formula & symmetry & system & functional & remark & solute–vacancy binding energy (positive = attractive) [eV] \\
\hline
NbB2 & P6/mmm & Hf migration by the vacancy mechanism, on Nb's site, paired with a vacancy of Nb & RPBE on r2SCAN geometries & not checked against measurements & 0.02 \\